Simulation summary

formula, case, functional, remark, mean energy of the lowest majority-spin W d level in the conduction band (above the valence band edge) [eV], bottom of the lowest majority-spin W d level in the conduction band (above the valence band edge) [eV], top of the lowest majority-spin W d level in the conduction band (above the valence band edge) [eV], filling of the lowest majority-spin W d level in the conduction band [%], share on W of the lowest majority-spin W d level in the conduction band [%]
SrTiO3 in the cubic Pm-3m structure with 12.5% of the Ti atoms replaced by W (2.1×10²¹ cm⁻³), "periodic dopants in charge state q = 0, undoped lattice parameters from r2SCAN, w/o SOC", HSE06 on r²SCAN geometries, not checked against measurements, 3.51, 3.48, 3.53, 97, 36